Computed values

DFT (PBEsol) predicts that HfO₂ (Pca2₁) doped with Ti at 18.8% of the cation sublattice (zero stress, single Hf₂₆Ti₆O₆₄ SQS, homogeneous polarization switching via the tetragonal phase) (remark: not checked against measurements; the tetragonal structure is distorted) has an energy barrier for polarization reversal of 59.1 meV per formula unit, an end-point energy difference of the switching path (final minus initial) at fixed dopant arrangement of -1.6 meV per formula unit and a P_s along c (ΔP/2) of 54.3 μC cm⁻².
DFT (PBEsol) predicts that lutetium-doped wurtzite Ga₀.₇₅Sc₀.₂₅N (12.5% of cation sites) (cell relaxed to zero stress, single Ga₃₀Sc₁₂Lu₆N₄₈ SQS, all units switched together via the layered hexagonal phase) (remark: not checked against measurements) has an energy barrier for polarization reversal of 161.4 meV per formula unit, an end-point energy difference of the switching path (final minus initial) at fixed dopant arrangement of 2.9 meV per formula unit and a P_s along c (ΔP/2) of 109.7 μC cm⁻².
HSE06 on r²SCAN+rVV10 geometries gives polar orthorhombic (Pca21) HfO₂ (film orientation (101), biaxial strain -1%, switching mode uniform, path via tetragonal) (remark: not checked against measurements) an energy barrier for polarization reversal of 83.2 meV per formula unit.
DFT-LDA gives wurtzite GaN with Zr on 6.25% of the cation sites and compensating vacancies on 2.08% of the cation sites (stress-free, one quasi-random Ga44Zr3N48 cell, uniform polarization reversal through the layered hexagonal structure) (remark: not checked against measurements) an energy barrier for polarization reversal of 374.1 meV per formula unit, an end-point energy difference of the switching path (final minus initial) at fixed dopant arrangement of 2.2 meV per formula unit and a P_s along c (ΔP/2) of 130.2 μC cm⁻².
r2SCAN meta-GGA gives polar orthorhombic (Pca21) Hf0.5Zr0.5O2 with Be on 3.12% of the cation sites and compensating vacancies on 1.56% of the O sites (stress-free, one quasi-random Zr16Hf15BeO63 cell, uniform polarization reversal through the tetragonal structure) (remark: not checked against measurements) an energy barrier for polarization reversal of 40.7 meV per formula unit, an end-point energy difference of the switching path (final minus initial) at fixed dopant arrangement of 18.1 meV per formula unit and a P_s along c (ΔP/2) of 45.2 μC cm⁻².
DFT (PBEsol) gives wurtzite AlN with 12.5% Ca and 12.5% Hf on the cation sublattice (0 GPa, one Al₃₆Ca₆Hf₆N₄₈ quasirandom supercell, lowest of the unconstrained ferroelectric switching paths found, 48 formula units) (remark: not checked against measurements) an energy barrier for polarization reversal of 57.5 meV per formula unit.
HSE06 on r²SCAN+rVV10 geometries predicts that cation-codoped polar orthorhombic Hf₀.₅Zr₀.₅O₂ containing Ca (6.25% of cation sites) and Nb (12.5% of cation sites) (zero stress, single Hf₁₃Zr₁₃Nb₄Ca₂O₆₄ SQS, homogeneous polarization switching via the tetragonal phase) (remark: not checked against measurements; the tetragonal structure is no minimum here, so the path may pass by others) has an energy barrier for polarization reversal of 43.2 meV per formula unit.
r2SCAN meta-GGA predicts that wurtzite GaN with Gd on 8.33% of the cation sites ((0001) film at -1% biaxial strain, one quasi-random Ga44Gd4N48 cell, lowest unconstrained path found for polarization reversal in 48 formula units) (remark: not checked against measurements) has an energy barrier for polarization reversal of 96.0 meV per formula unit.